1. wurtzite zinc oxide, Si-H pair (Si_Zn–H_i), net spin 1 μB at charge +2 and 0 μB at charge +1: DFT (r2SCAN) (remark: one charge is never the lowest (negative U); the pair isn't bound at some charges; such values missed their lab check) effective mode energy in charge state +2, one-dimensional +2/+1 configuration coordinate 35 meV, E_rel (q = +1, from the q = +2 geometry) 0.86 eV, mean number of phonons emitted (Huang–Rhys factor) on relaxing in charge state +1 from the charge +2 geometry 16, effective mode energy in charge state +1, one-dimensional +2/+1 configuration coordinate 50 meV
2. sapphire (aluminum oxide), Be-for-Al substitution (Be_Al), net spin 2 μB at charge +1 and 1 μB at charge 0: hybrid DFT (HSE06) (remark: such values missed their lab check) effective mode energy in charge state +1, one-dimensional +1/0 configuration coordinate 58 meV, E_rel (q = 0, from the q = +1 geometry) 1.27 eV, mean number of phonons emitted (Huang–Rhys factor) on relaxing in charge state 0 from the charge +1 geometry 17, effective mode energy in charge state 0, one-dimensional +1/0 configuration coordinate 63 meV, full width at half maximum of the emission band at 0 K for electron capture at charge +1 0.63 eV
3. m-hafnia, Sr-Li pair (Sr_Hf–Li_i), net spin 1 μB at charge 0 and 0 μB at charge -1, in a metastable form at charge -1: DFT (r2SCAN) (remark: one charge is never the lowest (negative U); such values missed their lab check) effective mode energy in charge state 0, one-dimensional 0/-1 configuration coordinate 19 meV, E_rel (q = -1, from the q = 0 geometry) 1.44 eV, mean number of phonons emitted (Huang–Rhys factor) on relaxing in charge state -1 from the charge 0 geometry 55, effective mode energy in charge state -1, one-dimensional 0/-1 configuration coordinate 22 meV, full width at half maximum of the emission band at 0 K for electron capture at charge 0 0.53 eV